Compound & Symmetry & Case & Method & Remark & Result \\
\hline
second transition state in the aqueous cleavage of the Si-H bond of Si(SiH3)(CH3)(OH)-H (a cluster model of silicon with carbon) by F⁻ & - & 3 further explicit waters, etchant at 1 mol/L, associative path; at this point: Si-H breaks & ωB97M-V/SMD//B3LYP-D4 & - & Wiberg bond index of the Si–H bond to the leaving group 0.08; IAO atomic charge at the Si centre 1.45 e; IAO charge q(H) of the leaving atom -0.51 e \\
gas-phase dissociative attachment (e + C2F3 → CF + CF2⁻) & - & parent molecule: trifluorovinyl radical & r²SCAN-D4//ωB97X-D3(BJ) & not checked against measurements & thermochemical threshold at 0 K 2.74 eV \\
gas-phase reaction CH3CH2OH + SiH(OSiH3)3 → H2 + Si(OSiH3)3(OCH2CH3) & - & second reactant: a molecular model of a hydride; surface modeled: silica & r²SCAN-D4//ωB97X-D3(BJ) & not checked against measurements & activation enthalpy at 298 K relative to the separated reactants on the singlet surface 92.7 kJ mol⁻¹ \\
near-interface V_O at the 4H-SiC(0001)/Al2O3 interface & - & 0.5 Å into the amorphous Al2O3 from interface 2, the C face, (000-1), of 4H-SiC against Al2O3, at a site bonded to 1 Al + 1 C & DFT-HSE06 & one site in one model; a metastable level; includes a wider rearrangement of the stack; the carrier is trapped on other atoms nearby; not converged with the cell's size; this method missed its lab check & thermodynamic charge-state transition energy (-1/-2) measured from the valence band top of amorphous Al2O3 3.58 eV; trap depth below the conduction band of amorphous Al2O3, -1/-2 transition 1.86 eV \\
β-Ga2O3 & C2/m & Tc on Ga's site, on the Ga site with 6 O neighbours at a mean 2.00 Å, net spin 1 μB at charge +3 and 2 μB at charge +2, in a metastable form at charge +3 & DD-r²SCAN & such values missed their lab check & emission linewidth at 0 K for electron capture by the +3 charge state 0.52 eV \\
non-crystalline InGaZnO4 carrying 6.9 OH per nm² of surface & - & C atom (in C2H6Si; bonded to 3 H and Si; C-Si 1.86 Å) of the adsorbed product of the step O-H* + O-SiMe2(NMe2)* → (O)2SiMe2* + HNMe2 (earlier: SiMe2(NMe2)2 binds at O-H and loses NMe2 as HNMe2), coverage = 0.86/nm2 & PBEsol ΔSCF on r²SCAN+rVV10 geometries & not checked against measurements; one small patch, and a learned potential made the glass; the surface is metastable, as it has a lower form; the product may have lower forms & ΔBE(C 1s) relative to C bonded to 3 H and 1 Si in Me2Si(NMe2)2(g) -0.83 eV \\
reaction Si3H8* → SiH3SiH2* + SiH3* on Si-terminated tetragonal MoSi2(112) precovered with 12.1 O per nm² & - & periodic surface cell of 1.24 square nanometres & r²SCAN+rVV10//rev-vdW-DF2 & the same calculation in rev-vdW-DF2 missed its lab check on clean surfaces' barriers; the layer has a lower arrangement that the search missed; the surface itself rearranges; may include a further rebuilding of the surface; a lower path, on which other bonds change too, may exist; only an estimate, as no saddle converged; it binds differently on the clean surface & TS energy shift, covered minus clean surface, gas-referenced 0.61 eV \\
gas-phase dissociation Si(OMe)4 → Si(OMe)3 + OCH3 & - & - & CCSD(T)//ωB97X-D3(BJ) & not checked against measurements & D_0 5.42 eV \\
non-crystalline In–Ga–Zn oxide with [In]:[Ga]:[Zn] = 2:3:1 & - & O atom (bonded to 2 In and 1 Ga; 2.63 Å from the defect) at an O vacancy holding one H (charge -1; as H on metal; the missing O was bonded to 2 In, 1 Ga and 1 Zn; nearest metals In at 1.5 Å, In at 1.8 Å, In at 2.6 Å, In at 2.8 Å and Ga at 3.4 Å) & DFT-r2SCAN & such values missed their lab check; a learned potential made the glass; metals trap two of the electrons, and in HSE06 such forms are almost never as stable as charge +1 & ¹⁷O QCC (C_Q) 4.08 MHz; EFG tensor asymmetry 0.69 \\
bare RuAl(110) & - & surface Ru atom (bonded to 6 Al and 4 Ru, and to C of the adsorbate; 0.1 Å above the adsorbate-free surface's top heavy atom; one of 2 alike) beside intact adsorbed CoCp(CO)2, coverage 1.00 per nm² & r²SCAN on r²SCAN+rVV10 geometries & - & net Bader charge of the ruthenium atom in the ground state -1.26 e; q_Bader(Ru) with the core hole (hole charge included) -1.22 e \\
SiCl4* → SiCl3* + Cl* on Ru(0001) & - & - & RPBE//rev-vdW-DF2 & - & transition-state level on the energy profile, with the gas-phase reactant as zero 1.14 eV \\
Al-doped polar orthorhombic Hf0.5Zr0.5O2 (Pca2₁) with Al on 6.25% of cation sites and charge-compensating vacancies on 1.56% of O sites & - & uniform switching through the tetragonal structure, (111) film, ε_biax = +1%, one quasirandom Hf15Zr15Al2O63 cell & r²SCAN+rVV10 & the tetragonal structure is distorted & anion switching displacement relative to the cations (mean) 0.446 angstrom; average dynamical charge per anion along the switching path -1.95 e \\